First-principles data

According to r2SCAN+rVV10 on rescaled rev-vdW-DF2 geometries, subsurface nitrogen occupying an interstitial position in Si-terminated tetragonal WSi2(112) (N coverage 4.8 atoms/nm² (4 per cell), most weakly bound atom at its most stable subsurface site within 2.15 Å of the surface, the rest staying adsorbed) (remark: the same calculation in rev-vdW-DF2 missed its lab check on pure metals) has an energy relative to N on the surface of 1.79 eV.

According to rev-vdW-DF2, N absorbed interstitially just beneath the NiAl(110) surface with Al/Ni termination (N coverage 10.0 atoms/nm² (7 per cell), most weakly bound atom at its most stable subsurface site within 2.15 Å of the surface, the rest staying adsorbed) (remark: this method missed its lab check on pure metals; the layer reconstructs the surface, and other reconstructions may be lower; reference state: metastable, as a structure with a displaced host atom lies over 1 eV lower) has an energy relative to N on the surface of 0.65 eV.